First-principles data

Q: What does r²SCAN give for orthorhombic Sc$_{4}$Pd$_{4}$Ag$_{3}$Au (Imm2)?
A: The mean distance from Au to its 10 nearest neighbours is 2.887 Å.